Computed values

Formula & Symmetry & System & Functional & Remark & Result \\
\hline
PtHfGe$_2$(1 0 0) surface & Pmn2$_1$, No. 31 & t$_{film}$ = 7.7 Å & PET-OMAD-S (machine-learned potential) & - & specific surface energy 1.45 J m⁻² \\
wurtzite AlP(10-10) surface & P6$_3$mc, No. 186 & t$_{film}$ = 6.7 Å & GGA-PBEsol & - & EA 3.94 eV \\
Ge$_5$Si & Imm2, No. 44 & neutral interstitial Si (Si$_{\mathrm{i}}$), biaxially strained by -0.75% in the (001) plane, supercell of 54 atoms, germanium-rich & LDA & doubtful: it includes the strain energy of another functional's geometry & E$_f$ 3.47 eV \\
MoWO$_6$ & P4/n, No. 85 & H-for-O substitution (H$_{\mathrm{O}}$) (next to 1 Mo), substitution level 1/24 & GGA-PBE & doubtful: the cells may differ in a second way, such as a distortion that only some of them made, so their differences needn't come from the stated change & energy of substitution 2.92 eV \\